Calculated properties

* ordered Cd₀.₂₅Hg₀.₇₅Se₀.₂₅Te₀.₇₅ in Cm: DFT (PBE) mixing energy relative to Cd₄SeTe₃ and Hg₄SeTe₃ in the Cm structure -3.633 meV/atom